r²SCAN+rVV10 predicts that a Ge atom (bonded to 4 Cl, and to 2 O of the surface) of intact adsorbed GeCl4 on a-HfO2 with OH coverage of 6.7 nm⁻² (at a coverage of 0.84/nm²) (remark: one small patch, and a learned potential made the glass; at best metastable, as a reacted form is lower) has a shortest Ge–Cl bond length of 2.22 angstrom, a max. Ge-Cl bond distance of 2.38 angstrom, a d_min(Ge_ads–O_surf) of 1.92 angstrom, a longest Ge–O bond length to the surface of 1.95 angstrom and a z − z(top heavy atom of the adsorbate-free surface) of 0.2 angstrom.